Simulation summary

amorphous InGaZnO4 with a low mass density of 5.24 g cm⁻³, O atom (bonded to 2 Ga and 1 Zn; 2.84 Å from the defect) at an O vacancy holding one H (charge -1; as H on metal; the missing O was bonded to 2 In and 1 Ga; nearest metals Ga at 1.8 Å, In at 2.2 Å, In at 2.5 Å, Ga at 3.2 Å and In at 3.5 Å) / HSE06 on r2SCAN geometries (remark: such values missed their lab check; a learned potential made the glass; metals trap two of the electrons, and in HSE06 such forms are almost never as stable as charge +1; includes a lasting rearrangement of the glass) / oxygen-17 quadrupolar coupling C_Q 5.54 MHz